Calculated properties

At the PBEsol level, orthorhombic Cs2PdSe2 (space group Immm, #71) shows a mean atomic volume of 31.1 Å3/atom.